Computed values

r2SCAN+rVV10 run on β-Si3N4(0001) with 6.0 Si-H/nm² and 6.0 NH/nm², reaction N-H* + HfCl4 → N-HfCl3* + HCl, in-plane cell area 1.50 nm² (remark: not checked against measurements) finished: ΔE, separated reactants → separated products = 0.28 eV
r2SCAN+rVV10//rev-vdW-DF2 run on *IrF3 → *IrF2 + *F on the Al/Ir-terminated IrAl(110) facet (remark: the same calculation in rev-vdW-DF2 missed its lab check; further bonds break past the saddle) finished: barrier height from the adsorbed reactant to the transition state = 0.66 eV
r2SCAN-D4//PBE0-D3(BJ) run on gas-phase reaction Sc(Me-amd)Cp2 → Sc(CH3)Cp2 + CH3NCNCH3, Me-amd: N,N'-dimethylacetamidinate (remark: not checked against measurements) finished: ΔHr(T = 298 K) = 289.3 kJ mol⁻¹
LDA on r2SCAN+rVV10 geometries run on a shorted capacitor of wurtzite AlN (0001) between SrO-ended SrRuO3(001) electrodes, 8 cation planes thick, cubic perovskite SrRuO3 strained to fit the film, abrupt single-domain model (remark: not checked against measurements; an electrode reconstructed; carriers spilled into the film in r2SCAN+rVV10, so barriers and fields reflect a pinned band edge, not the interface) finished: out-of-plane electric field Ez inside the film (negative if antiparallel to P) = -26.5 MV/cm
HSE06 hybrid DFT run on zinc-blende InP [F-43m], interstitial P, in its lowest form at each charge (remark: a charge isn't stable at this strain) finished: Ev-referenced +1/0 charge-state transition energy at -2% biaxial strain in the (001) plane, most favourable orientation = 1.169 eV
r2SCAN meta-GGA run on oxygen vacancy in amorphous In–Ga–Zn–O (In:Ga:Zn = 2:1:1), realization no. 7 of the 171-atom cell (remark: a learned potential made the glass; not checked against measurements; the RPA puts such levels lower in energy) finished: depth of the thermodynamic transition level ε(+2/0) below the CBM, using the most stable site for each charge = -0.42 eV
transition-state theory on r2SCAN+rVV10 run on clean Mo(110), tricarbonyl(cycloheptatriene)molybdenum adsorbed on a full inhibitor layer of bis(dimethylamino)dimethylsilane (bound by SiMe2(NMe2)2 → SiC6H17N2* + ½ H2; 2.0 per nm²), 1.54 nm² supercell, gas pressure 10 Pa (remark: not checked against measurements; it binds more strongly between the inhibitors; with estimated vibrations) finished: lg θeq for molecular adsorption at 250 °C, with no reactions considered = -7.9
ωB97M-V//PBE0-D3(BJ) run on the gas-phase reaction Nb(NMe2)5 + H2O → Nb(NMe2)4(OH) + HNMe2 (remark: not checked against measurements) finished: 298 K reaction enthalpy = -45.6 kJ mol⁻¹, reaction free energy at 298 K and 1 bar = -60 kJ mol⁻¹, reaction free energy at 500 K and 1 bar = -69 kJ mol⁻¹, reaction free energy at 700 K and 1 bar = -77 kJ mol⁻¹